{"formula": "Ti8C7", "sg": "Fm-3m, cubic", "xc": "r²SCAN", "heat of formation [eV atom⁻¹]": -0.96}